We ran the study of a defect in DD-RSH-CAM (with r²SCAN+rVV10's lattice and size correction) on a H interstitial in PbGe2I6 (P-31m) and found that its interstitial hydrogen's donor level below the conduction-band bottom, by DD-RSH-CAM is 1.67 eV, its defect's acceptor level by DD-RSH-CAM, above the valence-band top is 1.33 eV, its defect's deepest level by DD-RSH-CAM, from the nearer band edge is 1.33 eV and its formation energy of interstitial H⁺ at the valence-band top, from H2 gas, by DD-RSH-CAM is 0.46 eV.